HSE06+D3(BJ) gives C10H6Ga2F4N4 (space group C2/m) (+3% uniaxial strain along [001], other dimensions held) a calculated lowest direct bandgap of 5.064 eV.
r2SCAN+rVV10 predicts that Ge2Zn2SeTe3 (space group P3m1) has an E_form of -0.13 eV per atom.
DFT-r2SCAN gives CoPtNi2Si4 (space group Amm2) (Amm2 order with 50% unlike pairs) a DOS within ~0.4 eV of EF of 0.321 states/eV per atom and an energy difference ΔE with respect to the I4mm arrangement having 100% dissimilar-atom pairs of -22.58 meV/atom.
MACE-MPA-0 (machine-learned potential) predicts that Fe2P2O7 (space group C2/m) (+0.5% uniaxial strain along [010]) (remark: doubtful: it relaxed to a cell whose proportions differ from the given one's by over 8%) has a strain energy Es of 0.084 meV/atom and a uniaxial stress σ (positive in tension) of 0.489 GPa.
DFT-r2SCAN predicts that NaTbTe2 (space group R-3m) has a total magnetic moment per atom of 1.50 Bohr magnetons per atom.
MACE-MPA-0 (machine-learned potential) gives TiVS2 (space group P-31m) an E_form of -1.14 eV per atom.
SOGGA11-X predicts that Sb2O3 (space group P6_3mc) (at 4 GPa) has a calculated Eg of 3.12 eV. In experiments on Sb2O3 (senarmontite, Fd-3m) at ambient pressure, the band gap is 4.2 eV.
DFT-PBEsol predicts that Sc4MoIr3 (space group I4/mmm) (remark: without LO-TO splitting) has an ω_max(Γ) of 307 1/cm.
LAK gives RhTi7 (space group Fm-3m) (remark: doubtful: it includes the strain energy of another functional's geometry) an E_form of -0.01 eV per atom.
DFT-HSE06 predicts that Sn2BO3Br (space group P321) (on the lattice of Pb2BO3Br) has an elastic modulus C33 of 30.93 GPa, an elastic modulus C44 of 8.32 GPa, a Poisson's ratio (Voigt–Reuss–Hill average) of 0.292, a vL (polycrystal) of 3.147 km s⁻¹, a speed of sound (shear waves, polycrystal) of 1.705 km s⁻¹ and a Debye temperature from elastic wave velocities of 204.7 K.
r2SCAN+rVV10 gives TiNbPt14 (space group P-1) (remark: doubtful: it includes the strain energy of another functional's geometry) an E_form of -0.45 eV per atom.
rev-vdW-DF2 gives ordered Sn0.5Ge0.5Se0.25Te0.75 (space group Pm) (+0.8% uniaxial strain along [010]) a strain energy Es of 0.221 meV/atom and a uniaxial stress σ (positive in tension) of 0.320 GPa.
DFT (LDA) predicts that Y5Cu4Al (space group P4/mmm) has a calculated Eg of 0.00 eV.
DFT-HSE06 predicts that Hg4Zn3Te7 (space group R3m) (R3m order with 43% unlike pairs) has a calculated lowest direct bandgap of 0.597 eV.
DFT-r2SCAN predicts that Co2AlSn2 (space group P-3m1) has a DOS within ~0.2 eV of EF of 0.333 states/eV per atom, a Voigt–Reuss–Hill shear modulus of 72.89 GPa, a modulus of elasticity (Hill average) of 186.3 GPa, an elastic modulus C11 of 224.6 GPa, an elastic modulus C12 of 91.83 GPa and an elastic modulus C13 of 94.22 GPa.
DFT-HSE06 gives Pd2PtC2 (space group C2) (-4.5% biaxial strain in the (010) plane) a calculated Eg of 0.00 eV.
AM05 gives HfAuGa (space group P-62m) (on the lattice of HfRhGa) a DOS within ~0.2 eV of EF of 0.553 states/eV per atom.
rev-vdW-DF2 gives InGaO3 (space group Cmc2_1) (+2% biaxial strain in the (010) plane, other dimensions held) a calculated Eg of 1.26 eV. Experimentally, unstrained InGaO3 (β-Ga2O3 type, C2/m) has a band gap of 3.3 eV (approximate).
r2SCAN+D3(BJ) predicts that C30H32N2O2 (space group P-1) (at 4 GPa) (remark: without LO-TO splitting) has an ω_max(Γ) of 3219 1/cm.
DFT-r2SCAN gives Nb3CrC2N2 (space group P3m1) (no spin) (remark: doubtful: it includes the strain energy of another functional's geometry) a ΔE vs. ferromagnetic start of 407.0 meV per Cr atom.
DFT-PBEsol gives Rb2SBr4 (space group I4/mmm) a V/N of 36.4 Å³/atom.
DFT-PBEsol gives Y2Co2CPb2 (space group C2/m) a V/N of 18.8 Å³/atom.
EAM (force field) predicts that CoPtCu6 (space group P-6m2) (on the lattice of CoPtNi6) has a bulk modulus K of 195 GPa.
PET-OMat-S (machine-learned potential) predicts that In2GaP3 (space group C2/m) has a V/N of 21.0 Å³/atom.